[DFT (PBEsol)] ordered Ba0.5Ca0.5TiO3 (Fm-3m): calculated Eg^dir = 1.783 eV
[DFT (PBEsol)] NaLiTa2O6 (R3), -3% uniaxial strain along [1-100]: energy relative to the unstrained structure = 6.898 meV/atom, uniaxial stress (+ tensile, − compressive) = -6.243 GPa
[DFT (LDA)] Cd2BeSe3 (P3m1): C13 = 49.91 GPa, C33 = 131.2 GPa, C44 = 15.21 GPa, polycrystalline Poisson's ratio ν (Hill average) = 0.369, longitudinal sound velocity vl (polycrystalline) = 3.970 km/s, transverse sound velocity vt of the polycrystalline aggregate = 1.808 km/s
[PET-OMat-S (machine-learned potential)] ZrMnNi2 (Amm2): ΔHf = -0.19 eV atom⁻¹
[hybrid DFT (HSE06)] ordered In0.5Ga0.5P0.5As0.5 (P3m1): calculated Eg^dir = 1.142 eV
[GFN1-xTB (tight binding)] C (carbon) (R-3m), +0.8% (0001) biaxial strain: energy relative to the unstrained structure = 4.997 meV/atom, average in-plane normal stress (+ tensile, − compressive) = 11.30 GPa
[MACE-MPA-0 (machine-learned potential)] TiSe2, sheet, on the lattice of SnSe2 (remark: without LO-TO splitting): highest phonon wavenumber at q = 0 (without LO–TO splitting) = 219 1/cm
[DFT (LDA)] ordered Sn0.5Ge0.5O (Pmn2_1): calculated band gap = 1.33 eV
[PET-MAD-S 1.6 (machine-learned potential)] ordered Mg2Ge0.5Si0.5O4 (P3m1), +0.8% [0001] uniaxial strain: energy relative to the unstrained structure = 0.649 meV/atom, uniaxial stress (+ tensile, − compressive) = 2.451 GPa
[DFT (PBE)] Pb3Si3C4Ge2 (P3m1), at a pressure of 20 GPa: unit cell dimension a = 3.222 Å, cell parameter along the c axis = 20.16 Å, crystal density = 8.238 g cm⁻³, average nearest-neighbor distance ⟨dNN⟩ = 2.080 Å, mean bond length between the Pb site and its 4 nearest neighbours = 2.433 Å
[DFT (PBE)] YSc2InN4 (I4/mmm), -0.8% uniaxial strain along [110]: avg. transverse strain εT = 0.180 %
[DFT (r2SCAN)] Co4GeSi3 (R3), +1.5% biaxial strain in the (0001) plane: energy relative to the unstrained structure = 6.232 meV/atom, average in-plane normal stress (+ tensile, − compressive) = 6.035 GPa
[GFN1-xTB (tight binding)] wurtzite gallium(III) nitride, ε = +1.5% along [11-20], all other strain components zero: energy relative to the unstrained structure = 1.569 meV/atom, uniaxial stress (+ tensile, − compressive) = 2.544 GPa
[DFT (LDA)] BaLaZr2O6 (Fm-3m): bulk modulus = 182 GPa
[DFT (PBEsol)] ordered Cd0.25Hg0.75Te (P-4m2): atomic volume = 34.5 Å³/atom
[PW91] Nb2CN (Cmmm), [010], [001] shear strain component = +2.25%: density of states N(E) averaged over approximately EF ± 0.4 eV = 0.401 states/eV per atom